Simulation summary

formula  system  functional  remark  isotropic ³³S hyperfine constant [MHz]  anisotropic ³³S hyperfine parameter b (A∥ = a + 2b) [MHz]
ZnO  S(O)-V(O) pair, charge +1, spin 1/2, about Cs symmetry, nucleus: S with 4 Zn at 2.24 to 2.30 Å, part of the defect, 2.24 Å from the atom with the most spin  r²SCAN on HSE06 geometries  this charge is never the stable one; the isotropic part lacks core polarization  18.6  4.98